Calculated properties

[r2SCAN ΔSCF on r2SCAN+rVV10 geometries] bare (0001)-oriented ruthenium surface, surface Ru atom (bonded to 9 Ru, and to Si of the adsorbate; level with the adsorbate-free surface's top heavy atom) beside the adsorbed product of the step SiMe3(NMe2) → SiMe3* + NMe2*, adsorbed at a surface density of 0.99 × 10¹⁴ per cm² (remark: its lab check passed, but had no case like this; the product may have lower forms): binding energy of the Ru 3d5/2 photoemission line (zero at the Fermi level, calibrated using one measured line) = 279.56 eV, ΔBE(Ru 3d5/2) vs. the substrate peak = -0.43 eV, Ru 3d5/2 BE shift from the substrate line (initial-state part only) = -0.47 eV, relaxation contribution to the Ru 3d5/2 chemical shift with respect to the substrate peak = 0.04 eV
[r2SCAN (VASP)] Ge in Fd-3m, Al on Ge's site at the extrinsic stacking fault on (111), charge -1 (remark: not checked against measurements): E_seg at the site nearest the fault plane, negative for binding = 0.005 eV, segregation energy at the lowest-energy site near the fault (negative = bound) = 0.004 eV
[r2SCAN] V_O defect in amorphous In-Ga oxide, In/Ga = 1/1, electron chemical potential at the CBM, ½O2 as the reservoir (remark: a learned potential made the glass; not checked against measurements): std. dev. over samples of E_f at the most stable site, charge +2 = 0.14 eV, std. dev. over samples of E_f at the most stable site, charge 0 = 0.21 eV
[LAK on r2SCAN geometries] a-In–Ga–Zn–O with cation ratio In:Ga:Zn = 1:3:2, O atom (bonded to 1 In, 2 Ga and 1 Zn; 3.46 Å from the defect) at interstitial H (charge +1; as a hydroxyl; nearest metals Zn at 2.4 Å, Ga at 2.4 Å, In at 2.7 Å, Zn at 3.1 Å and In at 3.1 Å) (remark: such values missed their lab check; a learned potential made the glass): C_Q(¹⁷O) = 1.51 MHz
[PBE0-D3(BJ) on r2SCAN+rVV10 geometries] amorphous Si36O75H6 cell representing SiO2 with one OH per six silicon atoms, reaction Si-O + HF → Si-F + H-O of one molecule with one Si-O bond, average of 3 typical bonds (remark: the same calculation in r2SCAN+rVV10 missed its lab check on reaction energies; the glass is a bond-switching model; at some sites the attacked bond doesn't fully break): reaction energy relative to the gas-phase molecule and the pristine glass (negative = exothermic) = 0.12 eV
[HISS] ZnO, vacant zinc site (VZn), total spin moment of 1 μB in the -1 charge state and 0 μB in the -2 charge state (remark: from an extrapolated curve; such barriers missed their lab check, and real ones can be far lower): classical hole trapping barrier from configuration-coordinate potential energy curves, defect charge -2 before capture = 0.19 eV
[r2SCAN] Al0.67Sc0.33N with 4.17% cation-site B doping in the layered-hexagonal (h-BN-type) phase, layers held planar, stress-free, Al30Sc16B2N48 SQS supercell, one configuration (remark: not checked against measurements): ΔE relative to wurtzite = 120.1 meV per formula unit
[RPBE//rev-vdW-DF2] CH2CHI on Pt(111) (remark: the same calculation in rev-vdW-DF2 missed its lab check): adsorption energy, with more negative values meaning stronger binding = -0.87 eV, formation energy E_f with respect to gaseous CH4, HI and H2 = 2.18 eV
[transition-state theory on r2SCAN+rVV10] hydroxylated α-cristobalite SiO2(101) with 4.9 single silanols per nm², reaction O-TaCl4* + NH3 → O-TaCl3(NH2)* + HCl (co-reactant's ligand exchange; following O-H* + TaCl5 → O-TaCl4* + HCl; the grafted Ta is bonded to one O and one OH of the surface), 1.63 nm² surface cell (remark: this method missed its lab check on barriers; the products lie above the transition state): log10 k (s⁻¹) for barrier crossing from the adsorbed state, 100 °C = -6.3, log10 k (s⁻¹) for barrier crossing from the adsorbed state, 200 °C = -2.4, log10 k (s⁻¹) for barrier crossing from the adsorbed state, 300 °C = 0.2, log10 k (s⁻¹) for barrier crossing from the adsorbed state, 400 °C = 2.0
[HSE06] 4H-SiC in P63mc, vacancy–oxygen defect pair (VC–OC), 4H polytype, charge -1, spin 1/2, on the hexagonal site of C and the quasi-cubic site of C, about Cs symmetry, nucleus: Si with 3 C at 1.90 to 1.97 Å and 1 Si at 2.42 Å, 2.42 Å from the atom with the most spin, mean of 2 alike: spin density integrated over the atom's Voronoi cell = 0.114 electrons, l = 0 projected spin population in the atom's PAW sphere = 0.011 electrons, spin-up minus spin-down p occupation in the atom's PAW sphere = 0.025 electrons, N_d↑ − N_d↓ in the atom's PAW sphere = 0.007 electrons
[HSE06] cubic AlP, substitutional cobalt on the aluminum site (CoAl), each chemical potential set to the energy per atom of the pure element (remark: a hybrid suits this metal reservoir poorly; not checked against measurements): formation energy ΔE_f with the Fermi level at the center of the bandgap = 1.45 eV, q minimizing the formation energy E_f(q) at E_F = E_g/2 above the VBM = -1 e, energy of formation for net charge +1 with the electron chemical potential at the VBM = 2.01 eV, energy of formation for net charge 0 with the electron chemical potential at the VBM = 2.06 eV, energy of formation for net charge -1 with the electron chemical potential at the VBM = 2.59 eV
[r2SCAN] GaAs, substitutional phosphorus on the arsenic site (PAs), neutral charge state: diagonal element of the isotropic on-site force-constant matrix of P = 11.7 eV/Å²
[ωB97M-V/C-PCM//B3LYP-D4] NH3-assisted Si-Ge hydrolysis step in aqueous etching of SiGe (modeled by the SiH2(GeH3)-GeH3 cluster), direct reaction in 1 M etchant without forming an adduct, 3 extra explicit solvent waters (remark: this method missed its lab check; ωB97M-V's barriers for Ge and SiGe are far above those from measured etch rates): activation free energy at 25 °C (largest rise from the reactants or any earlier minimum) = 78.3 kJ mol⁻¹, log10 of the Eyring rate constant per bond (s⁻¹) at 25 °C and 1 M etchant = -0.9
[r2SCAN+rVV10] wurtzite AlN with B on 8.33% of the cation sites, (0001) film at +1% biaxial strain, one quasi-random Al44B4N48 cell (remark: not checked against measurements): a = 3.092 Å, c lattice parameter = 4.878 Å
[r2SCAN + harmonic transition-state theory] a Si dangling bond (backed by two Si and one O) near the interface of HfO2/SiO2 on Si(001), 0.5 Å into the Si from interface 4, the lower (001) face of Si against SiO2, total charge -1, reaction: Si-H + H in a bond of the channel → bare Si + H2 (remark: one path at one site in one model; the bonds that change differ from those named; the products have a lower arrangement; only H's modes are counted; no tunnelling; the same calculation in HSE06 missed its lab check): k_r,H/k_r,D at 125 °C = 3.3, k_r,H/k_r,D at 400 °C = 2.5
[a collision-limit estimate on PBE0-D3(BJ)] gas-phase reaction ZrCl3(StBu) → ZrCl3 + StBu (remark: not checked against measurements): log10 of an upper bound on the high-pressure rate constant in s⁻¹ at 200 °C = -19.6, log10 of an upper bound on the high-pressure rate constant in s⁻¹ at 300 °C = -12.8, log10 of an upper bound on the high-pressure rate constant in s⁻¹ at 400 °C = -8.0
[PBEsol (partly with r2SCAN force constants) + T-matrix and Boltzmann transport] rhombohedral ZnInGaO4 in R3m, substitutional sulfur on the oxygen site (SO), ordered configuration, O site (1 Ga, 3 Zn neighbors), charge state q = 0, n_def = 1 × 10²⁰ cm⁻³ (remark: the same calculation in r2SCAN missed its lab check; the real, disordered material conducts heat much less well): average phonon-defect scattering rate at 0.5 THz due to force-constant changes only = 0.0054 ns⁻¹, average phonon-defect scattering rate at 1 THz due to force-constant changes only = 0.10 ns⁻¹, average phonon-defect scattering rate at 1.5 THz due to force-constant changes only = 0.80 ns⁻¹, average phonon-defect scattering rate at 2 THz due to force-constant changes only = 7.0 ns⁻¹, average phonon-defect scattering rate at 3 THz due to force-constant changes only = 47 ns⁻¹, average phonon-defect scattering rate at 4 THz due to force-constant changes only = 39 ns⁻¹
[a mean-field microkinetic model on RPBE//rev-vdW-DF2 (worse than guessing on published processes)] thermal ALD of TiAl on Al-terminated γ-TiAl(110) from Ti(N(CH3)2)2Cl2, then Al(CH3)3, doses: 10 Pa for 2 s then 100 Pa for 10 s, with 5 s purges (remark: this model missed its lab check; growth from the precursor alone may be false; the model has no sink for the precursor's carbon, so any that stays limits growth; saturation is unsure, as dense layers rebuild the surface; no growth of TiAl, with solid TiC favoured; that may be false, as this functional puts deposition too far uphill): net Al gain per ALD cycle at a substrate temperature of 100 °C = 0.00 atoms/nm², net Ti gain per ALD cycle at a substrate temperature of 100 °C = 0.00 atoms/nm²
[r2SCAN+rVV10//rev-vdW-DF2] hydrogen transfer from adsorbed Ta(CH3O)3(NH) to the N-terminated ε-TaN(10-11) surface to form adsorbed Ta(CH3O)3N (remark: the same calculation in rev-vdW-DF2 missed its lab check): energy barrier for the surface reaction from the adsorbed initial state = 0.80 eV
[LDA] R-type (parallel) bilayer InSe sliding from the AbbA BccB state to the AbbA CaaC state, in-plane lattice strained +4% along both axes, site letters run upward, cations lowercase and anions uppercase (remark: not checked against measurements): 2D elastic coefficient C11 for an individual layer = 45.0 N/m, 2D elastic coefficient C12 for an individual layer = 8.9 N/m
[r2SCAN ΔSCF] bixbyite In2O3 in Ia-3, interstitial H next to interstitial O, charge -1, atom: In with 6 O at 2.03 to 2.22 Å, 4.2 Å from the defect (remark: such values missed their lab check, which had only other elements): In 3d BE shift referenced to the same crystallographic site in the pristine host = -0.51 eV, In 3d binding energy minus its site-averaged value in the defect-free lattice = -0.55 eV, initial-state In 3d binding-energy shift with respect to the corresponding site in the pristine crystal = -0.52 eV, final-state relaxation contribution to the In 3d BE shift from the perfect-lattice value at the same site = 0.01 eV
[RPBE//rev-vdW-DF2] the reaction CH3CH2OH* → CH3CHOH* + H* on Mo(110) precovered with 1.8 CH2CHCHCH2 per nm², 1.12 nm² cell (remark: any barrier to entering the layer is left out): apparent activation energy relative to the gas-phase reactant = 0.86 eV
[r2SCAN+rVV10] HCl adsorption complex on OH-covered amorphous Al2O3, with 7.2 OH groups/nm², coverage 0.90 per nm², reacted: split into Cl (on Al) and H (on O), 1 Cl-H bond opened (remark: not checked against measurements; one small patch, and a learned potential made the glass; the surface is metastable, as it has a lower form; other products may be lower): reactive adsorption energy from the gas (negative if exothermic) = -1.43 eV
[PBEsol + non-self-consistent spin-orbit coupling on rescaled r2SCAN geometries] hexagonal NbSi2 in P6222, freestanding 0.37 nm thick membrane with (10-10) surface orientation, made, 5-layer slab, Si-terminated on both sides, outermost Si–Si interlayer spacing 0.66 Å before relaxation, transport along [0001] at 300 K (remark: not checked against measurements): ballistic electrical conductance per unit transverse length = 1.56 G₀/nm, ballistic Landauer conductance per cross-sectional area G/A = 0.329 ×10¹⁵ S/m², specific ballistic conductance (G/A) divided by its bulk value = 0.937, conductivity relative to bulk at the same constant relaxation time = 0.885